Computed values

Crystal	Symmetry	Functional	Volume [Å³ per atom]
Ni₁₂CuB₅	No. 71	r2SCAN meta-GGA	9
CsSrCrO₄	No. 11	r²SCAN+U	20